Computed values

Calculations on Sc6Zn2AlIn3 (#107) with r²SCAN yield a V/N of 20.5 A^3/atom.